* SiO2 (amorphous, free surface OH: 1.4 nm⁻²), etch step (*O)3Si(OH) + HF(g) + HF(g) → (*O)2SiF(OH) + *OH + HF(g) (HF breaking the Si-O back bond, with a second HF as the proton's relay), at the Si that starts bonded to O at 1.62, O at 1.63, O at 1.65 and O at 1.66 Å, whose 1.66 Å bond breaks, 1.45 nm² cell: transition-state theory on HSE06-D3(BJ)//r²SCAN+rVV10 with a ωB97M-V cluster correction (remark: r2SCAN+rVV10 missed its lab check on barriers; a higher saddle may lie on the way; one patch of a glass that a learned potential made; one site of one small amorphous model; the barrier may be largely the molecule's release from another site; the surface is metastable, as it has a lower form) base-10 logarithm of the first-order rate constant in s⁻¹ for reaction of the adsorbed reactant at 25 °C -5.9, base-10 logarithm of the first-order rate constant in s⁻¹ for reaction of the adsorbed reactant at 250 °C 2.3, base-10 logarithm of the first-order rate constant in s⁻¹ for reaction of the adsorbed reactant at 600 °C 6.6